With G₀W₀@r2SCAN + r2SCAN relaxation energies, we obtain for Ce on Si's site in α-quartz SiO2 (space group P3221) (remark: less sure for a partly filled d or f shell; the carriers may be the host's own; a charge may not be stable; the host's gap may be too narrow; not converged with the cell's size; not checked against measurements) a charge-state transition level (+/0) referenced to the VBM of 1.18 eV.

Calculations on a Cd_Ga center in GaInZnO4 (space group R3m, No. 160) with HSE06 hybrid DFT (remark: not checked against measurements) yield a spectral width of the emission at T = 300 K (e⁻ capture, initial q = 0) of 0.53 eV.